Calculations on AgHg2GaSe3S (space group Cm) with DFT-HSE06 yield a theoretical band gap of 0.73 eV. With DFT (LDA), we obtain for a sheet of HfNbSn2S8 (space group Pm) (2 layers) a theoretical band gap of 0.00 eV. With DFT-HSE06, we obtain for the (0001) surface plane of Ni2Sn3 (space group P63/mmc) (18.5 Å thick film) a theoretical band gap of 0.00 eV. With DFT-r2SCAN, we obtain for the (100) surface plane of inverse trirutile O6V2W (4.6 Å thick film) a theoretical band gap of 0.58 eV. With DFT-PBEsol, we obtain for the (100) surface plane of CaMnSb2 (space group P4/nmm) (6.4 Å thick film) (remark: not the ground state) a theoretical band gap of 0.00 eV. Calculations on SSe4TeZn6 (space group C222) with OFR2 yield a theoretical band gap of 1.48 eV. With DFT-PBEsol, we obtain for the (10-10) surface plane of AuCuPt2 (space group R-3m) (8.0 Å thick film) a theoretical band gap of 0.00 eV. Calculations on the (11-20) surface plane of Lu2O2Se (space group P63/mmc) (3.7 Å thick film) with vdW-DF-cx yield a theoretical band gap of 2.50 eV. Calculations on AuBa4PSTe (space group Pm) with DFT-HSE06 yield a theoretical band gap of 0.93 eV. Calculations on the (10-10) surface plane of Al3Ca3PtSn2 (space group P-62m) (12.5 Å thick film) with DFT-r2SCAN yield a theoretical band gap of 0.00 eV. With TASK, we obtain for the (010) surface plane of Ca5MgS6 (space group C2/m) (11.8 Å thick film) a theoretical band gap of 3.74 eV. Calculations on the (001) surface plane of AuCu2 (space group I41/amd) (23.0 Å thick film) with HISS yield a theoretical band gap of 0.00 eV.